Calculations on Co2PtSi6 [Immm, No. 71] (-2.25% isotropic strain within the (100) plane) with GGA-PBEsol yield a volume of 13.2 Å³/atom.
With GGA-PBEsol, we obtain for Hf3ZrO8 [Pmm2, No. 25] (external pressure of 6 GPa) a volume of 10.7 Å³/atom.